BaZnSn2 (Cmcm) | r2SCAN | ωp 3.88 eV | root-mean-square Fermi velocity 7.70 ×10⁵ m/s | ρ0 × λ 28.0 ×10⁻¹⁶ Ω m² | lowest plasma frequency ωp 2.10 eV | ħω_p (max) 4.55 eV | ρλ along the most favorable axis 21.4 ×10⁻¹⁶ Ω m²
Ca2SnZn (Fm-3m) | r2SCAN | ωp 1.79 eV | root-mean-square Fermi velocity 4.20 ×10⁵ m/s | ρ0 × λ 75.9 ×10⁻¹⁶ Ω m²
Ba2Ca3Pt2 (C2/m) | r2SCAN | ωp 2.13 eV | root-mean-square Fermi velocity 3.43 ×10⁵ m/s | ρ0 × λ 39.2 ×10⁻¹⁶ Ω m² | lowest plasma frequency ωp 2.01 eV | ħω_p (max) 2.30 eV | ρλ along the most favorable axis 32.7 ×10⁻¹⁶ Ω m²
Ru2AlSn (P4/mmm) | r2SCAN | ωp 5.89 eV | root-mean-square Fermi velocity 7.93 ×10⁵ m/s | ρ0 × λ 12.1 ×10⁻¹⁶ Ω m² | lowest plasma frequency ωp 5.86 eV | ħω_p (max) 5.94 eV | ρλ along the most favorable axis 11.3 ×10⁻¹⁶ Ω m²
MgSnZr2 (I4/mmm) | r2SCAN | ωp 3.94 eV | root-mean-square Fermi velocity 4.97 ×10⁵ m/s | ρ0 × λ 16.5 ×10⁻¹⁶ Ω m² | lowest plasma frequency ωp 2.39 eV | ħω_p (max) 4.51 eV | ρλ along the most favorable axis 12.9 ×10⁻¹⁶ Ω m²
NiPt4V3 (Pmmm) | r2SCAN | ωp 2.77 eV | root-mean-square Fermi velocity 2.32 ×10⁵ m/s | ρ0 × λ 16.9 ×10⁻¹⁶ Ω m² | lowest plasma frequency ωp 2.61 eV | ħω_p (max) 2.89 eV | ρλ along the most favorable axis 14.9 ×10⁻¹⁶ Ω m²
CsCdAmTe3 (Cmcm) | r2SCAN+rVV10 | ωp 1.33 eV | root-mean-square Fermi velocity 2.42 ×10⁵ m/s | ρ0 × λ 73.3 ×10⁻¹⁶ Ω m² | lowest plasma frequency ωp 0.41 eV | ħω_p (max) 2.03 eV | ρλ along the most favorable axis 33.4 ×10⁻¹⁶ Ω m²
CoGeMg (Pnma) | r2SCAN | ωp 1.62 eV | root-mean-square Fermi velocity 2.06 ×10⁵ m/s | ρ0 × λ 41.7 ×10⁻¹⁶ Ω m² | lowest plasma frequency ωp 1.45 eV | ħω_p (max) 1.76 eV | ρλ along the most favorable axis 38.2 ×10⁻¹⁶ Ω m²